## Ag<sub>2</sub>CuAl<sub>9</sub> in #123, (001) plane strained biaxially by +2.4%
PBE results
computed band gap: 0.00 eV

## lithium selenide in #225, at a pressure of 4 GPa
HSE06 results
computed band gap: 3.72 eV

## Nb<sub>2</sub>CoNiSi<sub>2</sub> in #166
PBE results
computed band gap: 0.00 eV

## Mg<sub>3</sub>Zn<sub>3</sub>S<sub>5</sub>Se in #156
HSE06@PBE results
computed band gap: 2.88 eV

## MgMnF<sub>4</sub> in #65, ε = +3% along [010], all other strain components zero
HSE06 results
computed band gap: 5.09 eV

## Ag<sub>2</sub>NiGeO<sub>4</sub> in #25, (001) plane strained biaxially by +1%
PBEsol results
computed band gap: 0.00 eV

## CdSnSe<sub>2</sub>Te in #160
rVV10 results
computed band gap: 0.00 eV

## HfSTe in #164
PBE+D3(BJ) results
computed band gap: 0.00 eV